First-principles data

Formula, System, Theory, Remark, Isotropic ⁶⁹Ga hyperfine coupling [MHz], Principal ⁶⁹Ga hyperfine value (smallest in size) [MHz], Principal ⁶⁹Ga hyperfine value (middle in size) [MHz], Principal ⁶⁹Ga hyperfine value (largest in size) [MHz]
low-density non-crystalline InGaZnO4 (mass density 4.75 g/cm³), "Ga atom (neighbours O at 1.82, 1.83 and 1.91 Å; nearest metal Zn at 2.96 Å; 1.91 Å from the defect) with the most spin in its sphere at an O vacancy (charge +1; the missing O was bonded to 1 In, 2 Ga and 1 Zn; nearest metals Ga at 1.9 Å, Ga at 2.1 Å, In at 2.3 Å, Zn at 2.5 Å and Ga at 2.9 Å)", LAK on r2SCAN geometries, not checked against measurements; a learned potential made the glass; the isotropic part lacks core polarization; this form is never the stable one in HSE06, 2432, 2363, 2364, 2568
amorphous Ga-Zn oxide (Ga:Zn = 5:1), "Ga atom (neighbours O at 1.88, 1.88, 2.03 and 2.06 Å; nearest metal Ga at 2.85 Å; 2.18 Å from the defect) with the most spin in its sphere at an O vacancy holding two H (charge +1; as one H on metal and a hydroxyl; the missing O was bonded to 3 Ga; nearest metals Ga at 1.8 Å, Ga at 1.9 Å, Ga at 2.3 Å, Zn at 2.8 Å and Ga at 3.0 Å)", HSE06 on r2SCAN geometries, not checked against measurements; a learned potential made the glass; this method's Ga and In couplings were 30 to 70% too small in two measured radicals; the isotropic part lacks core polarization; this form is never the stable one in HSE06, 3032, 2960, 2963, 3171
amorphous In-Ga-Zn oxide (In:Ga:Zn = 1:4:1), "Ga atom (neighbours O at 1.84, 1.88, 1.99 and 2.22 Å; nearest metal Ga at 2.82 Å; 1.76 Å from the defect) at an O vacancy (charge +1; the missing O was bonded to 3 Ga; nearest metals Ga at 1.6 Å, Ga at 1.8 Å, Ga at 2.4 Å, Ga at 3.6 Å and Ga at 3.7 Å)", HSE06 on r2SCAN geometries, not checked against measurements; a learned potential made the glass; this method's Ga and In couplings were 30 to 70% too small in two measured radicals; the isotropic part lacks core polarization; this form is never the stable one in HSE06, 781, 731, 736, 876
non-crystalline Ga-Zn oxide of metal composition Ga:Zn = 2:1, "Ga atom (neighbours O at 1.83, 1.84, 1.86 and 1.88 Å; nearest metal Zn at 3.03 Å; 4.47 Å from the defect) at an O vacancy (charge +1; the missing O was bonded to 2 Ga and 1 Zn; nearest metals Ga at 1.6 Å, Zn at 2.0 Å, Ga at 2.5 Å, Zn at 2.9 Å and Ga at 3.1 Å)", r²SCAN, not checked against measurements; a learned potential made the glass; this method's Ga and In couplings were 30 to 70% too small in two measured radicals; the isotropic part lacks core polarization; this form is never the stable one in HSE06, 95.0, 92.0, 92.0, 101
Ga2O3 in the amorphous state, "Ga atom (neighbours O at 1.91, 1.91, 1.91 and 1.92 Å; nearest metal Ga at 2.90 Å; 1.66 Å from the defect) at an O vacancy (charge +1; the missing O was bonded to 3 Ga; nearest metals Ga at 1.7 Å, Ga at 2.0 Å, Ga at 2.3 Å, Ga at 3.3 Å and Ga at 3.3 Å)", r²SCAN, not checked against measurements; a learned potential made the glass; this method's Ga and In couplings were 30 to 70% too small in two measured radicals; the isotropic part lacks core polarization; this form is never the stable one in HSE06, 652, 615, 620, 720
non-crystalline Ga-Zn oxide of metal composition Ga:Zn = 1:1, "Ga atom (neighbours O at 1.87, 1.92, 1.95, 1.95 and 1.97 Å; nearest metal Ga at 2.87 Å; 4.58 Å from the defect) at an O vacancy (charge +1; the missing O was bonded to 3 Ga; nearest metals Ga at 1.6 Å, Ga at 1.9 Å, Ga at 2.7 Å, Zn at 3.2 Å and Zn at 3.2 Å)", LAK on r2SCAN geometries, not checked against measurements; a learned potential made the glass; the isotropic part lacks core polarization; this form is never the stable one in HSE06, 26.8, 24.7, 25.1, 30.6
amorphous In-Ga-Zn oxide (In:Ga:Zn = 1:3:2), "Ga atom (neighbours O at 1.89, 1.90 and 1.91 Å; nearest metal Zn at 2.99 Å; 1.64 Å from the defect) with the most spin in its sphere at an O vacancy (charge +1; the missing O was bonded to 1 In, 1 Ga and 2 Zn; nearest metals Ga at 1.6 Å, Zn at 1.9 Å, Zn at 2.3 Å, In at 2.7 Å and Ga at 3.5 Å)", r²SCAN, not checked against measurements; a learned potential made the glass; this method's Ga and In couplings were 30 to 70% too small in two measured radicals; the isotropic part lacks core polarization; this form is never the stable one in HSE06, 2740, 2664, 2667, 2890
amorphous In-Ga oxide (In:Ga = 1:5), "Ga atom (neighbours O at 1.84, 1.86, 1.86 and 1.90 Å; nearest metal Ga at 3.04 Å; 5.3 Å from the defect) at an O vacancy holding one H (charge 0; as H on metal; the missing O was bonded to 3 Ga; nearest metals Ga at 1.8 Å, Ga at 1.8 Å, Ga at 2.4 Å, Ga at 3.4 Å and Ga at 3.5 Å)", r²SCAN, not checked against measurements; a learned potential made the glass; this method's Ga and In couplings were 30 to 70% too small in two measured radicals; the isotropic part lacks core polarization; this form is never the stable one in HSE06, 100, 96.0, 97.0, 108
non-crystalline In-Ga oxide of metal composition In:Ga = 1:2, "Ga atom (neighbours O at 1.79, 1.84, 1.86 and 1.94 Å; nearest metal Ga at 2.83 Å; 4.41 Å from the defect) at an O vacancy (charge +1; the missing O was bonded to 2 In and 2 Ga; nearest metals Ga at 1.7 Å, In at 2.0 Å, In at 2.4 Å, Ga at 2.5 Å and Ga at 3.4 Å)", LAK on r2SCAN geometries, not checked against measurements; a learned potential made the glass; the isotropic part lacks core polarization; this form is never the stable one in HSE06, 52.3, 49.9, 50.0, 57.1